DFT results

Task: estimate the r2SCAN molecular dynamics result for one impact of a neutral 5 eV H atom on bare Si0.5Ge0.5(100)-p(2×2) with asymmetric dimers (incident along the normal, aimed at a point 0.1 Å from the highest Si atom, on a line that passes 0.10 Å from Si 0.9 Å below the top and 1.97 Å from Ge 3.1 Å below the top, slab at 0 K, at the moment of the greatest force on the projectile) (remark: one trajectory, not a mean).
Answer: F_projectile 35.0 eV/Å, projectile–nearest Si distance 0.95 Å, projectile depth coordinate measured from the host's highest atom (positive into the solid) -0.02 Å and kinetic energy (KE) of the impinging particle 0.26 eV